Calculated properties

Cl3 H1 Pu2 in C2/m was studied in r²SCAN+U, where its average volume per atom equals 24.8 A^3/atom.

Ba1 Cu2 In1 in R-3m was studied in r2SCAN, where its average volume per atom equals 25.1 A^3/atom.

Au2 Cr1 Pd8 in C2/m was studied in r2SCAN, where its average volume per atom equals 15.3 A^3/atom.

Pd8AgTe2 in Cm was studied in r2SCAN, where its average volume per atom equals 17.0 A^3/atom.

O3 Pd1 Ra1 in P63/mmc was studied in r2SCAN, where its average volume per atom equals 15.6 A^3/atom.

Within r2SCAN, B2 N2 Ni1 Rh1 Y2 in P-4m2 is found to have an average volume per atom of 11.9 A^3/atom.

Within r2SCAN, Co1 K1 S3 V1 in P21/m is found to have an average volume per atom of 19.9 A^3/atom.

Within r²SCAN+rVV10, TlH2I in Pmmn is found to have an average volume per atom of 24.9 A^3/atom.